compound & symmetry & case & functional & remark & result \\
\hline
Sc12FeAl3 & P4/mmm & - & PBEsol+DMFT & - & largest persistent d-electron local moment in the paramagnet 1.351 Bohr magnetons; largest instantaneous d-shell moment m_inst 2.225 Bohr magnetons \\
RbK3Na2As2 & P3m1 & (11-20) surface, 13.3 Å film & HSE06 & - & EA 2.51 eV \\
Rb2MnHgCl6 & Fm-3m & (100) surface, 7.2 Å film & PBEsol+DMFT & not the ground state; doubtful: the run may have ended in a false, metastable or unconverged electronic or spin state & calculated band gap 0.89 eV \\
tetragonal HfMnIr2Co2Al2 & P-4m2 & In at the Al position (8-fold site), substituted fraction x = 1/8 & PET-OMat-S (machine-learned potential) & - & substitutional energy 1.88 eV \\
Sn2Si9C & P3m1 & neutral Sn vacancy (next to 4 Si), 36-atom cell & LDA & - & density of states within about 0.4 eV of the Fermi energy 0.160 states/eV per atom \\
Mg4Pd2Ag3 & P-3m1 & - & r2SCAN+SOC & - & density of states within about 0.4 eV of the Fermi energy 0.334 states/eV per atom \\
tetragonal Zr2TiAu(110) & P4/mmm & 4.4 Å thick layer & PBEsol & - & workfunction 3.91 eV \\
triclinic ordered Ta0.5Nb0.5C & P-1 & neutral vacant Nb site (site 1 of 2), supercell of 32 atoms & r2SCAN & - & mean outward displacement of first-shell atoms from the defect site 0.039 Å; max. displacement of host atoms 0.099 Å \\